Task: estimate the r2SCAN ΔSCF on r2SCAN+rVV10 geometries result for a Hf atom (bonded to 4 F, and to 3 O of the surface) of intact adsorbed HfF4 on amorphous HfO2 with 6.7 OH groups/nm² (adsorption density 0.84 nm⁻²) (remark: not checked against measurements; one small patch, and a learned potential made the glass; less sure for a transition metal in a compound).
Answer: ΔBE(Hf 4f7/2) vs. gas-phase HfF4 (reference Hf bonded to 4 F) -3.25 eV, Hf 4f7/2 BE shift, initial-state part (reference: Hf bonded to 4 F in gas-phase HfF4) -1.03 eV and Hf 4f7/2 BE shift due to final-state effects, referenced to Hf with 4 bonded F neighbors in HfF4 vapor -2.22 eV